* Au4Ca2Ga3Sn (P-4m2), neutral gold vacancy (V_Au) (site 2 of 3), 30-atom host supercell, chemical potentials taken from the elemental phases: DFT (LDA) (remark: doubtful: it includes the strain energy of another functional's geometry) formation energy 1.35 eV
* AuPd4Pt3 (C2/m): OFR2 density of electronic states g(E) within roughly 0.4 eV on either side of the Fermi level 1.511 states/eV per atom
* Sr2FeO3F (I4mm), Mg substituting for Fe, 1 in 4: DFT-r2SCAN net spin magnetic moment per cell 4 Bohr magnetons, highest spin moment of any atom 3.757 Bohr magnetons
* CdCs2HgLi2Se4 (C222): DFT (LDA) CBM effective mass 0.16 m_e
* disilicon carbide (P2/m), (110)-oriented surface, d_slab = 7.7 Å: BLYP WF 3.95 eV
* BaIn3Sr2 (P4/mmm): PET-OMat-S (machine-learned potential) (remark: doubtful: it relaxed to a cell whose proportions differ from the given one's by over 8%) elastic stiffness coefficient c44 24.37 GPa, ν (Hill average) 0.292
* AlGa3Li8Rh4 (P-43m): DFT-r2SCAN formation energy from the elements -0.51 eV per atom
* Cu4Ga8Y (C2/m), neutral antisite gallium on the copper sublattice (Ga_Cu), 26-atom simulation cell: BEEF-vdW density of electronic states g(E) within roughly 0.4 eV on either side of the Fermi level 0.304 states/eV per atom
* GeHf2O16SiTi4 (Immm): LAK directionally averaged hole effective mass (harmonic mean) 2.054 m_e
* Mn6Co5Ni (Immm), neutral Mn vacancy (next to 6 Co and 2 Ni), 24-atom cell, from the pure elements: DFT-r2SCAN formation energy 3.20 eV
* Cu6Pd6Y (C2/m), neutral boron at an interstitial site (B_i), 26-atom simulation cell: SG4 density of electronic states g(E) within roughly 0.4 eV on either side of the Fermi level 0.354 states/eV per atom
* Ag2Cu (P3m1), Au substituting for Ag (site 6 of 6), 1 in 24: GAM density of electronic states g(E) within roughly 0.4 eV on either side of the Fermi level 0.268 states/eV per atom
* Cr2AlC (R3m): DFT-PBEsol density of electronic states g(E) within roughly 0.2 eV on either side of the Fermi level 0.844 states/eV per atom, Fermi velocity averaged over the Fermi surface 2.520 10⁵ m/s
* Cu4Ni4Pt (I4/mmm): MACE-MPA-0 (machine-learned potential) elastic stiffness coefficient c44 105.9 GPa, ν (Hill average) 0.323, aggregate compressional wave velocity VP 4.946 km s⁻¹, aggregate shear-wave velocity VS 2.531 km s⁻¹, ΘD (elastic) 369.1 K
* Ba3NiO4 (R-3c), cobalt dopant on a nickel site (Co_Ni), sublattice concentration 1/4: DFT-r2SCAN cell parameter a 7.834 angstrom, unit-cell parameter c 16.69 angstrom, average of the 3 shortest interatomic distances from the doping site 1.817 angstrom, change in cell volume per atom 0.267 %
* As4Ga5InSb2 (Pmm2), zinc dopant on a gallium site (Zn_Ga) (site 3 of 5), sublattice concentration 1/10: DFT-HSE06 (remark: doubtful: it includes the strain energy of another functional's geometry) ΔE_sub 0.59 eV
* B2Co3Mn (Fmm2), (110)-oriented surface, d_slab = 3.6 Å: DFT-r2SCAN surface energy 2.45 J/m²
* C2TiV2 (Immm), nitrogen dopant on a carbon site (N_C), x_N = 12.5%: DFT-r2SCAN density of electronic states g(E) within roughly 0.4 eV on either side of the Fermi level 0.412 states/eV per atom
* ordered HgS0.25Te0.75 (P-4m2), zinc dopant on a mercury site (Zn_Hg) (next to 4 Te), sublattice concentration 1/16: DFT-PBEsol ΔE_sub -0.48 eV
* O8Sc2V3 (C2/m): MACE-MPA-0 (machine-learned potential) (remark: without LO-TO splitting) highest Γ-point phonon frequency 651 cm-1
* In2Al3P3Sb2 (R3m): DFT (LDA) (remark: doubtful: it includes the strain energy of another functional's geometry) formation energy from the elements -0.24 eV per atom
* Ta3Nb4 (I4/mmm): WC density of electronic states g(E) within roughly 0.2 eV on either side of the Fermi level 1.446 states/eV per atom
* Br5K2Sb (C2), (100)-oriented surface, d_slab = 11.8 Å: DFT-HSE06 theoretical lowest direct band-gap energy E_dir 3.107 eV
* GaIn2N4Sc (R3m), phosphorus dopant on a nitrogen site (P_N) (next to 3 Ga and 3 In), x_P = 6.25%: revPBE0 theoretical largest eigenvalue gap in the neighborhood of the Fermi level 2.040 eV, theoretical energy separation between the highest filled and lowest empty states 2.040 eV